{"formula": "B2NiTa", "sg": "Pnma, no. 62", "xc": "r²SCAN", "pressure shift rate of the highest-frequency vibrational mode [cm-1/GPa]": 4.0, "mode Grüneisen parameter of the highest-frequency phonon": 1.57, "minimum phonon Gruneisen parameter with a low-frequency cutoff of 50 cm-1": 1.32, "bulk modulus [GPa]": 301}
{"formula": "CFSr", "sg": "C2/m, no. 12", "xc": "r²SCAN", "average phonon frequency of the Sr atoms [cm⁻¹]": 135, "average phonon frequency of the C atoms [cm⁻¹]": 532, "average phonon frequency of the F atoms [cm⁻¹]": 237}
{"formula": "potassium thioantimonite", "sg": "P2_13, no. 198", "xc": "r2SCAN+rVV10", "averaged K self-IFC [N/m]": 33, "averaged Sb self-IFC [N/m]": 184, "averaged S self-IFC [N/m]": 85}
{"formula": "O4Sc2Zn", "sg": "Fd-3m, no. 227", "case": "electrons", "xc": "HSE06 + spin-orbit coupling", "Seebeck coefficient α for a doping density of 1e+18/cm³ at 600 K [μV/K]": -484, "Seebeck coefficient α for a doping density of 1e+19/cm³ at 600 K [μV/K]": -289, "Seebeck coefficient α for a doping density of 1e+20/cm³ at 600 K [μV/K]": -119}
{"formula": "O'3-sodium nickelate", "case": "300 K", "xc": "r2SCAN+U", "cubic-to-harmonic force ratio in percent at classical thermal displacements": 15, "four-phonon share of heat-carrying phonon scattering in per cent": 8, "percentage of lattice thermal conductivity from wave-like tunnelling": 1}
{"formula": "CsCuS4", "sg": "P212121", "case": "at 300 K", "xc": "r2SCAN+rVV10", "upper cut-off frequency enclosing 50% of the integrated spectral thermal conductivity κ(ω) for 100 nm grains [cm⁻¹]": 36, "upper cut-off frequency enclosing 90% of the integrated spectral thermal conductivity κ(ω) for 100 nm grains [cm⁻¹]": 94}
{"formula": "FeSi-type GeRu", "xc": "HSE06 + spin-orbit coupling", "intrinsic σ/τ at room temperature [×10¹⁸ per Ω m s]": 0.00046, "intrinsic σ/τ at 600 K [×10¹⁸ per Ω m s]": 0.18, "intrinsic σ/τ at 900 K [×10¹⁸ per Ω m s]": 1.5}
{"formula": "Ni3Se4Tl2", "sg": "Fmmm, no. 69", "case": "300 K", "xc": "r²SCAN", "a-axis phonon thermal conductivity κph [W m⁻¹ K⁻¹]": 0.85, "κL,b [W m⁻¹ K⁻¹]": 0.85, "phonon thermal conductivity parallel to c [W m⁻¹ K⁻¹]": 0.17}
{"formula": "Ag5BiSe4", "sg": "Immm", "xc": "r²SCAN", "remark": "has imaginary modes; may be too low, without LO-TO splitting", "high-frequency edge of the phonon DOS [cm⁻¹]": 178}
{"formula": "zinc(II) oxide", "sg": "F-43m, no. 216", "case": "holes", "xc": "PBEsol on HSE06 bands + spin-orbit coupling", "multivalley density of states effective mass (300 K) [m₀]": 2.8, "effective DOS N_eff (T = 300 K) [×10¹⁹ per cm³]": 12, "model-predicted Seebeck coefficient α at a doping level of 1e18 cm⁻³ and T = 300 K [μV/K]": 620, "modeled (S²σ)_max at room temperature [μW/(cm K²)]": 22, "high-frequency dielectric constant": 4.10, "static dielectric constant ε0": 9.3}
{"formula": "Sc6IrO12", "sg": "R-3", "case": "at 300 K", "xc": "r²SCAN", "ω at 50% κph accumulation [cm⁻¹]": 69, "ω at 90% κph accumulation [cm⁻¹]": 225}
{"formula": "Ag2HgS4Si", "sg": "Pmn2_1, no. 31", "xc": "r2SCAN + spin-orbit coupling", "remark": "The undoped crystal's own electrons and holes change the coefficient by 10 μV/K or more up to 10¹⁸ per cm³ at 900 K, and the second set's often at heavier doping and lower temperature too. Those values hang on the gap, and on giving electrons and holes the same relaxation time. r2SCAN usually makes a gap too narrow. HSE06 gives these bands a gap of 1.65 eV", "carrier concentration n = p in the undoped material at 600 K [cm^-3]": 3.2e+15, "carrier concentration n = p in the undoped material at 900 K [cm^-3]": 1.4e+17}